Simulation summary

Within r2SCAN+rVV10, Fe_Cu in CuAu-ordered copper indium disulfide in P-4m2 (1-in-8 replacement) is found to have a total magnetic moment per cell of 3.074 Bohr magnetons and a max. atomic spin moment ms of 2.777 Bohr magnetons.

V_Rb⁰ in RbAlS2 in C2 (supercell of 32 atoms) was studied in r²SCAN (remark: doubtful), where its total magnetic moment per cell equals 1 Bohr magnetons.

Within r2SCAN+D3(BJ), Se_B in chalcopyrite CuBS2 (1-in-10 replacement) is found to have a total magnetic moment per cell of 1 Bohr magnetons and a max. atomic spin moment ms of 0.188 Bohr magnetons.

Co_Ag in ScAgSn2Se4 in P2/m (1-in-4 replacement) was studied in HSE06, where its total magnetic moment per cell equals 2 Bohr magnetons and its max. atomic spin moment ms equals 1.959 Bohr magnetons.

A neutral Cr vacancy in TaCrAlC in P-6m2 (32-atom cell) was studied in HSE06 (remark: doubtful), where its total magnetic moment per cell equals 10.69 Bohr magnetons.

Ga_Zn in ordered Mg0.5Zn0.5S in P-4m2 (1-in-8 replacement) was studied in AM05, where its total magnetic moment per cell equals 0.925 Bohr magnetons and its max. atomic spin moment ms equals 0.260 Bohr magnetons.

Within r²SCAN, In_Zn in ZnN6 in P1 (1-in-4 replacement) is found to have a total magnetic moment per cell of 1 Bohr magnetons and a max. atomic spin moment ms of 0.202 Bohr magnetons.

Ag substituting for Cu in CuNb2O6 in P-1 (1 in 4) was studied in r²SCAN (remark: not the ground state), where its total magnetic moment per cell equals 2 Bohr magnetons and its max. atomic spin moment ms equals 0.684 Bohr magnetons.